Simulation summary

1. Sm2Mo2C3 in C2/m: DFT (PBEsol) energy to lift an f electron into the empty bands, in the Hubbard-I limit 4.9 eV
2. As2Eu3O8 in R-3m, rhombohedral: DFT (PBEsol) energy to lift an f electron into the empty bands, in the Hubbard-I limit 2.7 eV
3. Eu2O6S in I-42m, tetragonal: DFT (PBEsol) energy to lift an f electron into the empty bands, in the Hubbard-I limit 8.5 eV
4. KNaEuTaO5 in P4/nmm: DFT (PBEsol) energy to lift an f electron into the empty bands, in the Hubbard-I limit 8.4 eV
5. BeEu2Si2Zn in Pmmn, orthorhombic: DFT (PBEsol) energy to lift an f electron into the empty bands, in the Hubbard-I limit 0.0 eV
6. EuSO4 in I-42m: DFT (PBEsol) energy to lift an f electron into the empty bands, in the Hubbard-I limit 3.7 eV
7. Br2Eu2P in P-3m1, trigonal: DFT (PBEsol) energy to lift an f electron into the empty bands, in the Hubbard-I limit 1.5 eV
8. Ge2InYb2 in P4/mbm, tetragonal: DFT (PBEsol) energy to lift an f electron into the empty bands, in the Hubbard-I limit 6.4 eV
9. Sm4N in Pm-3m: DFT (PBEsol) energy to lift an f electron into the empty bands, in the Hubbard-I limit 5.0 eV
10. Eu2MoO6 in I-42m, tetragonal: DFT (PBEsol) energy to lift an f electron into the empty bands, in the Hubbard-I limit 8.1 eV
11. As2Pd2Sm in I4/mmm, tetragonal: DFT (PBEsol) energy to lift an f electron into the empty bands, in the Hubbard-I limit 6.2 eV
12. Sm3Bi2 in I4/mmm: DFT (PBEsol) energy to lift an f electron into the empty bands, in the Hubbard-I limit 5.8 eV
13. A-type O3Yb2: DFT (PBEsol) energy to lift an f electron into the empty bands, in the Hubbard-I limit 7.2 eV
14. Heusler Ni2SnYb: DFT (PBEsol) energy to lift an f electron into the empty bands, in the Hubbard-I limit 5.2 eV
15. Ba2EuO3 in R-3m, rhombohedral: DFT (PBEsol) energy to lift an f electron into the empty bands, in the Hubbard-I limit 1.0 eV
16. U4As3N4 in Amm2: DFT (PBEsol) energy to lift an f electron into the empty bands, in the Hubbard-I limit 3.2 eV
17. BrEuO in P4/nmm, tetragonal: DFT (PBEsol) energy to lift an f electron into the empty bands, in the Hubbard-I limit 8.3 eV
18. ILa2O4Yb in P4/mmm, tetragonal: DFT (PBEsol) energy to lift an f electron into the empty bands, in the Hubbard-I limit 8.1 eV
19. BrFYb in P4/nmm, tetragonal: DFT (PBEsol) energy to lift an f electron into the empty bands, in the Hubbard-I limit 3.0 eV
20. GdPt4Hg in F-43m: DFT (PBEsol) energy to lift an f electron into the empty bands, in the Hubbard-I limit 8.0 eV
21. BiEu3O6 in R3, rhombohedral: DFT (PBEsol) energy to lift an f electron into the empty bands, in the Hubbard-I limit 7.7 eV
22. CPbSm3 in Pm-3m, cubic: DFT (PBEsol) energy to lift an f electron into the empty bands, in the Hubbard-I limit 5.3 eV
23. B2EuF2O3 in P31m, trigonal: DFT (PBEsol) energy to lift an f electron into the empty bands, in the Hubbard-I limit 4.2 eV
24. Eu3(PO4)2 in R-3m: DFT (PBEsol) energy to lift an f electron into the empty bands, in the Hubbard-I limit 2.9 eV
25. DyNa2ScSe4 in R-3m, rhombohedral: DFT (PBEsol) energy to lift an f electron into the empty bands, in the Hubbard-I limit 5.1 eV
26. EuBiO4 in C2/c: DFT (PBEsol) energy to lift an f electron into the empty bands, in the Hubbard-I limit 6.0 eV
27. ordered UAs0.5P0.5 in R-3m, rhombohedral: DFT (PBEsol) energy to lift an f electron into the empty bands, in the Hubbard-I limit 3.8 eV
28. C2KO6Yb in R-3, rhombohedral: DFT (PBEsol) energy to lift an f electron into the empty bands, in the Hubbard-I limit 8.1 eV
29. Ba3Er2O6 in R-3c: DFT (PBEsol) energy to lift an f electron into the empty bands, in the Hubbard-I limit 5.3 eV
30. ClEuH2O2 in P21/m, monoclinic: DFT (PBEsol) energy to lift an f electron into the empty bands, in the Hubbard-I limit 8.9 eV
31. EuMo2NaO8 in I-4, tetragonal: DFT (PBEsol) energy to lift an f electron into the empty bands, in the Hubbard-I limit 8.1 eV
32. EuSi(PO4)2 in P-3: DFT (PBEsol) energy to lift an f electron into the empty bands, in the Hubbard-I limit 3.9 eV